Calculated properties

| Formula | Space group | Theory | Average of the 3 shortest interatomic distances from the As site [Å] |
|---|---|---|---|
| As | C2/m | r2SCAN+D3(BJ) | 2.513 |